First-principles data

Compound, Space group, System, observed, Theory, Remark, Result
CdMg3S4, "P-43m, #215", "Te_S defect, 1/16 substitution", -, DFT-HSE06, -, computed largest energy gap near the Fermi level 3.209 eV; computed HOMO-LUMO energy gap ΔEHL 3.209 eV
Zn2Hg2SeTe3, "P3m1, #156", -, -, HSEsol, doubtful: the gap is so narrow that the bands may be inverted, directionally averaged hole effective mass (harmonic mean) 0.111 mₑ
Al2Ti3Hf, "P-3m1, #164", "Pb_Al defect, 1/12 substitution", -, DFT-HSE06, -, substitution energy 0.74 eV
Rh2RuFeLa4Ge8, "Cm, #8", -, -, DFT-r2SCAN, -, density 7.703 g cm⁻³; average nearest-neighbor distance 2.631 Å; lattice parameter a 8.560 Å; lattice constant b 8.442 Å; c-axis length 9.198 Å; β angle of the conventional unit cell 103.5 °
Al2Rh2Ca(100) surface, "P4/mbm, #127", 3.7-Å-thick slab, -, DFT-HSE06, -, computed band gap 0.00 eV
BiAlCdTe, "Cm, #8", -, -, HISS, -, volume per atom 33.0 A^3/atom
AlGaIn2S6, "C2/c, #15", "Tl_Ga defect, 1/4 substitution", -, r2SCAN+SOC, -, computed largest energy gap near the Fermi level 1.676 eV; computed HOMO-LUMO energy gap ΔEHL 1.676 eV
AlZnBa4, "P4/mmm, #123", -, -, DFT-r2SCAN, -, lattice parameter a 4.180 Å; c-axis length 15.45 Å
Pb7MgSe8, "P-1, #2", "In_Pb defect (site 3 of 4), 1/14 substitution", -, SevenNet-l3i5 (machine-learned potential), -, substitution energy 0.28 eV
rock-salt GaTe(110) surface, -, 8.2-Å-thick slab, -, DFT-PBEsol, -, γ_surf 0.39 J m-2
ScY3O6, "Cmc2_1, #36", "Sc_Y (q = 0) defect (6-fold site), 40-atom cell, chemical potentials of the pure elements", -, r2SCAN+rVV10, -, defect formation enthalpy ΔHf 0.33 eV
SrSi2, "R-3m, #166", "H_i (q = 0) defect, 24-atom simulation cell", -, rev-vdW-DF2, -, D(E) averaged from about 0.4 eV below to about 0.4 eV above EF 0.225 states/eV per atom
SnPd2Pt2(100) surface, "C2/m, #12", 9.4-Å-thick slab, -, rev-vdW-DF2, doubtful: it includes the strain energy of another functional's geometry, γ_surf 1.48 J m-2
CuAuMgO4, "Imma, #74", "Ca_Mg defect, 1/4 substitution", -, HSE12, doubtful, computed largest energy gap near the Fermi level 2.036 eV
CdTe, Pnma, "(010) surface, 9.5 Å film", "bulk CdTe (zincblende, F-43m): band gap = 1.49 eV (298 K, direct)", DFT-HSE06, -, computed band gap 2.30 eV
GaRh2CaSi, "I4mm, #107", "Sn_Ga defect, 1/5 substitution", -, AM05, -, D(E) averaged from about 0.4 eV below to about 0.4 eV above EF 0.391 states/eV per atom